DFT results

According to PBEsol ΔSCF on r2SCAN+rVV10 geometries, an Al atom (in C6H19AlN3; bonded to 3 N, and to O of the surface) of reacted Al(NMe2)3 (turned into C6H19AlN3 (with H from the slab, on Al and O)) on amorphous Al$_{2}$O$_{3}$ with 7.2 OH groups/nm² (coverage = 0.90/nm2) (remark: not checked against measurements; one small patch, and a learned potential made the glass; the surface is metastable, as it has a lower form; other products may be lower) has a core-level Al 2p3/2 binding-energy shift (relative to Al bonded to 3 N in gaseous Al(NMe2)3) of 0.49 eV.